Calculations on an O atom (neighbours Zn at 1.97 Å (which has 4 O), Zn at 2.05 Å (4 O), Zn at 2.07 Å (5 O), In at 2.10 Å (6 O)) in amorphous In-Zn oxide (In:Zn = 1:2) (defect-free, quenched sample 5, 1 eV broadening, energy scale calibrated to ZnO's measured peak) with LAK with a full core hole on r2SCAN geometries (remark: such values missed their lab check; a learned potential made the glass) yield an onset of the O K-edge absorption (where the cross-section reaches 0.25 Mb) of 532.16 eV, a centroid of the O K-edge absorption (over 528 to 548 eV) of 538.48 eV, a peak energy of the O K-edge absorption (1st of 3 peaks) of 534.0 eV, a peak energy of the O K-edge absorption (2nd of 3 peaks) of 536.9 eV and a peak energy of the O K-edge absorption (3rd of 3 peaks) of 547.0 eV.

Calculations on an O atom (neighbours Zn at 1.83 Å (which has 3 O), Zn at 1.96 Å (4 O), Zn at 2.02 Å (4 O), In at 2.40 Å (6 O); 2.82 Å from the defect) at an O vacancy (charge +2; the missing O was bonded to 1 Ga and 3 Zn; nearest metals Zn at 2.2 Å, Ga at 2.2 Å, Zn at 2.2 Å, Zn at 2.6 Å and Ga at 3.2 Å) in amorphous multicomponent oxide with In, Ga and Zn cations in a mole ratio of 2:1:3 (spectral broadening 1 eV, measured ZnO peak used as the energy calibration standard) with r2SCAN with half a core hole (remark: such values missed their lab check; a learned potential made the glass; includes a lasting rearrangement of the glass) yield an onset of the O K-edge absorption (where the cross-section reaches 0.25 Mb) of 531.53 eV, a centroid of the O K-edge absorption (over 528 to 548 eV) of 538.65 eV, a peak energy of the O K-edge absorption (1st of 4 peaks) of 533.8 eV, a peak energy of the O K-edge absorption (2nd of 4 peaks) of 535.5 eV, a peak energy of the O K-edge absorption (3rd of 4 peaks) of 540.9 eV and a peak energy of the O K-edge absorption (4th of 4 peaks) of 545.9 eV.

With r2SCAN with half a core hole, we obtain for an O atom (neighbours Ga at 1.88 Å (which has 4 O), Zn at 1.93 Å (4 O), Zn at 2.00 Å (4 O), In at 2.39 Å (6 O)) in amorphous multicomponent oxide with In, Ga and Zn cations in a mole ratio of 4:1:1 (quenched structure 7, no defects, broadening of 1 eV, energy axis shifted so the ZnO peak matches experiment) (remark: such values missed their lab check; a learned potential made the glass) an onset of the O K-edge absorption (where the cross-section reaches 0.25 Mb) of 532.43 eV, a centroid of the O K-edge absorption (over 528 to 548 eV) of 538.92 eV, a peak energy of the O K-edge absorption (1st of 3 peaks) of 534.7 eV, a peak energy of the O K-edge absorption (2nd of 3 peaks) of 538.0 eV and a peak energy of the O K-edge absorption (3rd of 3 peaks) of 544.8 eV.

With r2SCAN with half a core hole, we obtain for an O atom (of a hydroxyl; neighbours Zn at 1.99 Å (which has 4 O), Zn at 2.01 Å (4 O), Zn at 2.03 Å (5 O); H at 0.985 Å; 0.99 Å from the defect) at interstitial H (charge +1; as a hydroxyl; nearest metals Zn at 2.4 Å, Zn at 2.4 Å, Zn at 2.4 Å, Ga at 2.6 Å and Zn at 2.8 Å) in amorphous Ga-Zn oxide (Ga:Zn = 1:2) (1 eV broadening, energy scale calibrated to ZnO's measured peak) (remark: such values missed their lab check; a learned potential made the glass; includes a lasting rearrangement of the glass) an onset of the O K-edge absorption (where the cross-section reaches 0.25 Mb) of 534.13 eV, a centroid of the O K-edge absorption (over 528 to 548 eV) of 540.67 eV, a peak energy of the O K-edge absorption (1st of 2 peaks) of 538.6 eV and a peak energy of the O K-edge absorption (2nd of 2 peaks) of 541.0 eV.

With LAK with a full core hole on r2SCAN geometries, we obtain for an O atom (neighbours Ga at 1.87 Å (which has 5 O), Zn at 1.87 Å (3 O), Zn at 1.93 Å (4 O)) in Ga-Zn-O in the amorphous phase (Ga:Zn at. ratio 2:1) (quenched structure 2, no defects, broadening of 1 eV, energy axis shifted so the ZnO peak matches experiment) (remark: such values missed their lab check; a learned potential made the glass) an onset of the O K-edge absorption (where the cross-section reaches 0.25 Mb) of 531.69 eV, a centroid of the O K-edge absorption (over 528 to 548 eV) of 538.82 eV, a peak energy of the O K-edge absorption (1st of 3 peaks) of 534.4 eV, a peak energy of the O K-edge absorption (2nd of 3 peaks) of 536.7 eV and a peak energy of the O K-edge absorption (3rd of 3 peaks) of 541.0 eV.

Calculations on an O atom (neighbours Ga at 1.85 Å (which has 4 O), Zn at 2.06 Å (4 O), In at 2.08 Å (5 O)) in amorphous multicomponent oxide with In, Ga and Zn cations in a mole ratio of 3:1:2 (quenched structure 6, no defects, broadening of 1 eV, energy axis shifted so the ZnO peak matches experiment) with r2SCAN with half a core hole (remark: such values missed their lab check; a learned potential made the glass) yield an onset of the O K-edge absorption (where the cross-section reaches 0.25 Mb) of 531.70 eV, a centroid of the O K-edge absorption (over 528 to 548 eV) of 538.61 eV, a peak energy of the O K-edge absorption (1st of 2 peaks) of 534.2 eV and a peak energy of the O K-edge absorption (2nd of 2 peaks) of 536.1 eV.

Calculations on an O atom (neighbours Ga at 1.86 Å (which has 4 O), Ga at 1.87 Å (4 O), Ga at 1.92 Å (4 O); 2.07 Å from the defect) at an O vacancy (charge +2; the missing O was bonded to 3 Ga; nearest metals Ga at 2.1 Å, Ga at 2.2 Å, Ga at 3.0 Å, Ga at 3.1 Å and Ga at 3.3 Å) in amorphous Ga2O3 (1 eV broadening, energy scale calibrated to ZnO's measured peak) with r2SCAN with a full core hole (remark: such values missed their lab check; a learned potential made the glass) yield an onset of the O K-edge absorption (where the cross-section reaches 0.25 Mb) of 533.01 eV, a centroid of the O K-edge absorption (over 528 to 548 eV) of 538.74 eV, a peak energy of the O K-edge absorption (1st of 2 peaks) of 534.0 eV and a peak energy of the O K-edge absorption (2nd of 2 peaks) of 537.0 eV.

With r2SCAN with a full core hole, we obtain for an O atom (neighbours Zn at 1.85 Å (which has 3 O), Ga at 1.88 Å (4 O), Zn at 2.00 Å (4 O), Zn at 2.09 Å (4 O)) in amorphous InGaZnO4 of low density (5.24 g/cm³) (defect-free, quenched sample 5, rearranged to a lower form, 1 eV broadening, energy scale calibrated to ZnO's measured peak) (remark: such values missed their lab check; a learned potential made the glass) an onset of the O K-edge absorption (where the cross-section reaches 0.25 Mb) of 532.78 eV, a centroid of the O K-edge absorption (over 528 to 548 eV) of 539.02 eV, a peak energy of the O K-edge absorption (1st of 2 peaks) of 536.2 eV and a peak energy of the O K-edge absorption (2nd of 2 peaks) of 547.2 eV.

With LAK with a full core hole on r2SCAN geometries, we obtain for an O atom (neighbours Ga at 1.80 Å (which has 5 O), Zn at 2.03 Å (5 O), In at 2.11 Å (6 O)) in amorphous multicomponent oxide with In, Ga and Zn cations in a mole ratio of 3:2:1 (quenched structure 2, no defects, broadening of 1 eV, energy axis shifted so the ZnO peak matches experiment) (remark: such values missed their lab check; a learned potential made the glass) an onset of the O K-edge absorption (where the cross-section reaches 0.25 Mb) of 531.85 eV, a centroid of the O K-edge absorption (over 528 to 548 eV) of 538.68 eV, a peak energy of the O K-edge absorption (1st of 3 peaks) of 534.2 eV, a peak energy of the O K-edge absorption (2nd of 3 peaks) of 540.5 eV and a peak energy of the O K-edge absorption (3rd of 3 peaks) of 543.3 eV.

Calculations on an O atom (neighbours Ga at 1.85 Å (which has 4 O), Zn at 1.95 Å (4 O), Zn at 1.98 Å (4 O), Zn at 2.29 Å (5 O)) in Ga-Zn-O in the amorphous phase (Ga:Zn at. ratio 1:5) (quenched structure 6, no defects, broadening of 1 eV, energy axis shifted so the ZnO peak matches experiment) with r2SCAN with half a core hole (remark: such values missed their lab check; a learned potential made the glass) yield an onset of the O K-edge absorption (where the cross-section reaches 0.25 Mb) of 532.49 eV, a centroid of the O K-edge absorption (over 528 to 548 eV) of 538.84 eV, a peak energy of the O K-edge absorption (1st of 2 peaks) of 535.2 eV and a peak energy of the O K-edge absorption (2nd of 2 peaks) of 537.5 eV.

With r2SCAN with a full core hole, we obtain for an O atom (neighbours Zn at 1.91 Å (which has 4 O), Zn at 1.97 Å (5 O), Zn at 2.05 Å (5 O), In at 2.06 Å (5 O)) in amorphous multicomponent oxide with In, Ga and Zn cations in a mole ratio of 5:1:6 (quenched structure 5, no defects, broadening of 1 eV, energy axis shifted so the ZnO peak matches experiment) (remark: such values missed their lab check; a learned potential made the glass) an onset of the O K-edge absorption (where the cross-section reaches 0.25 Mb) of 531.90 eV, a centroid of the O K-edge absorption (over 528 to 548 eV) of 538.69 eV, a peak energy of the O K-edge absorption (1st of 2 peaks) of 535.2 eV and a peak energy of the O K-edge absorption (2nd of 2 peaks) of 537.4 eV.

Calculations on the O atom (of those within 4 Å) whose 1s level changes most at an O vacancy (charge +2) in amorphous multicomponent oxide with In, Ga and Zn cations in a mole ratio of 10:1:1 with r2SCAN with a full core hole (remark: such values missed their lab check; a learned potential made the glass; some sites aren't minima in HSE06; some sites include a lasting rearrangement of the glass) yield an onset of the O K-edge absorption (where the cross-section reaches 0.25 Mb, with 1 eV broadening, calibrated to ZnO's measured peak, mean over 33 sites) of 531.28 eV, an onset of the O K-edge absorption (where the cross-section reaches 0.25 Mb, with 1 eV broadening, calibrated to ZnO's measured peak, lowest of 33 sites) of 530.18 eV, an onset of the O K-edge absorption (where the cross-section reaches 0.25 Mb, with 1 eV broadening, calibrated to ZnO's measured peak, highest of 33 sites) of 532.14 eV, a scatter (1σ) of the onset of the O K-edge absorption (over 33 sites) of 0.42 eV, an onset of the O K-edge absorption (where the cross-section reaches 0.25 Mb, with 1 eV broadening, calibrated to ZnO's measured peak, mean over the 3 sites where it's bonded to 2 In, 1 Ga and 1 Zn) of 531.83 eV and an onset of the O K-edge absorption (where the cross-section reaches 0.25 Mb, with 1 eV broadening, calibrated to ZnO's measured peak, mean over the 6 sites where it's bonded to 3 In) of 530.90 eV.

Calculations on an O atom (neighbours Ga at 1.85 Å (which has 4 O), Ga at 1.87 Å (4 O), Ga at 2.03 Å (4 O); 2.97 Å from the defect) at an O vacancy (charge +2; the missing O was bonded to 3 Ga and 1 Zn; nearest metals Ga at 1.9 Å, Zn at 2.4 Å, Ga at 2.4 Å, Ga at 2.5 Å and Ga at 3.2 Å) in Ga-Zn-O in the amorphous phase (Ga:Zn at. ratio 5:1) (spectral broadening 1 eV, measured ZnO peak used as the energy calibration standard) with LAK with a full core hole on r2SCAN geometries (remark: such values missed their lab check; a learned potential made the glass) yield an onset of the O K-edge absorption (where the cross-section reaches 0.25 Mb) of 531.97 eV, a centroid of the O K-edge absorption (over 528 to 548 eV) of 538.96 eV, a peak energy of the O K-edge absorption (1st of 5 peaks) of 532.9 eV, a peak energy of the O K-edge absorption (2nd of 5 peaks) of 537.0 eV, a peak energy of the O K-edge absorption (3rd of 5 peaks) of 540.9 eV and a peak energy of the O K-edge absorption (4th of 5 peaks) of 542.9 eV.

Calculations on an O atom (neighbours Ga at 1.83 Å (which has 4 O), Ga at 1.87 Å (5 O), In at 2.16 Å (6 O)) in In-Ga-O in the amorphous phase (In:Ga at. ratio 1:2) (quenched structure 5, no defects, broadening of 1 eV, energy axis shifted so the ZnO peak matches experiment) with LAK with a full core hole on r2SCAN geometries (remark: such values missed their lab check; a learned potential made the glass) yield an onset of the O K-edge absorption (where the cross-section reaches 0.25 Mb) of 532.75 eV, a centroid of the O K-edge absorption (over 528 to 548 eV) of 538.54 eV, a peak energy of the O K-edge absorption (1st of 2 peaks) of 534.4 eV and a peak energy of the O K-edge absorption (2nd of 2 peaks) of 539.7 eV.

With r2SCAN with half a core hole, we obtain for an O atom (neighbours In at 2.09 Å (which has 5 O), In at 2.14 Å (6 O), In at 2.20 Å (6 O), In at 2.31 Å (6 O)) in amorphous In-Ga oxide (In:Ga = 3:1) (defect-free, quenched sample 8, 1 eV broadening, energy scale calibrated to ZnO's measured peak) (remark: such values missed their lab check; a learned potential made the glass) an onset of the O K-edge absorption (where the cross-section reaches 0.25 Mb) of 531.57 eV, a centroid of the O K-edge absorption (over 528 to 548 eV) of 538.35 eV, a peak energy of the O K-edge absorption (1st of 3 peaks) of 533.9 eV, a peak energy of the O K-edge absorption (2nd of 3 peaks) of 538.9 eV and a peak energy of the O K-edge absorption (3rd of 3 peaks) of 540.6 eV.

Calculations on an O atom (neighbours In at 2.14 Å (which has 6 O), In at 2.15 Å (5 O), In at 2.15 Å (6 O), In at 2.17 Å (6 O)) in amorphous In-Zn oxide (In:Zn = 5:1) (defect-free, quenched sample 7, rearranged to a lower form, 1 eV broadening, energy scale calibrated to ZnO's measured peak) with r2SCAN with a full core hole (remark: such values missed their lab check; a learned potential made the glass) yield an onset of the O K-edge absorption (where the cross-section reaches 0.25 Mb) of 531.86 eV, a centroid of the O K-edge absorption (over 528 to 548 eV) of 538.64 eV, a peak energy of the O K-edge absorption (1st of 4 peaks) of 533.4 eV, a peak energy of the O K-edge absorption (2nd of 4 peaks) of 535.9 eV, a peak energy of the O K-edge absorption (3rd of 4 peaks) of 538.8 eV and a peak energy of the O K-edge absorption (4th of 4 peaks) of 543.9 eV.